Calculated properties

tungsten carbide [P-6m2], one Br atom captured by the C monovacancy, Br with 6 W and 8 C neighbors, including C vacancy formation, chemical potentials from gaseous Br2 for Br and the pure element for C by RPBE on rescaled r2SCAN geometries (remark: not checked against measurements) -> solution energy without ZPE correction 6.20 eV, dissolution energy with r2SCAN zero-point correction 6.25 eV